DFT results

* ordered Mg₀.₇₅Zn₀.₂₅O [Cmmm]: B3PW91 calculated band gap 5.51 eV
* SrRh₂B₂N [I4/mmm], Ca_Sr, 1-in-5 replacement: LDA density of states within about 0.4 eV of the Fermi level 0.302 states/eV per atom